Calculated properties

crystal	case	theory	remark	result
alpha-cristobalite SiO2 (101) surface carrying 4.9 × 10¹⁴ single silanols/cm²	band of the Si-O stretch of OH bonded to Hf and Si (one mode per cell) at the reacting site after the step O-HfCl3* + H → O-HfCl2* + HCl (earlier: HfCl4 binds at O-H and loses Cl as HCl), 1.6 nm² cell	rev-vdW-DF2	the product may have lower forms	mean bond distance of the stretching bonds 1.693 Å
clean rutile GeO2(110)	ordered monolayer of the alcohol C4H10O (R-OH → RO* + H*, R = butyl, H* on a surface anion)	BEEF-vdW on rev-vdW-DF2 geometries	not checked against measurements; sensitive to the slab's thickness; a small difference, which magnifies errors; at one density or more, protons moved, so the layer isn't quite the equation's product	differential reaction energy per molecule from 2.80 to 3.74 molecules/nm² (negative = favorable) -1.1 eV; differential reaction energy per molecule from 3.74 to 4.20 molecules/nm² (negative = favorable) 0.3 eV